Simulation summary

We ran r²SCAN on Eu3Ga5 [Cmcm] and found that its density of electronic states at ε$_F$ is 0.54 per eV per atom.

We ran r2SCAN+U on CuMgMn3O8 [No. 8] and found that its largest spin magnetic moment in an atom-centered sphere is 2.64 Bohr magnetons.